compound & functional & formation energy [eV/atom] \\
\hline
L12 VRh3 & r²SCAN & -0.42 \\